{"compound": "Ir5Rh4Co", "space_group": "P4/mmm", "system": "(110) surface, 7.6 Å film", "method": "r2SCAN", "remark": "doubtful", "E_surf [J/m2]": 2.92}